First-principles data

With GGA-PBEsol, we obtain for cubic InFeMn6O2 (Fm-3m) (-1.2% (001) biaxial strain) a net magnetic moment of 1.99 μB/atom.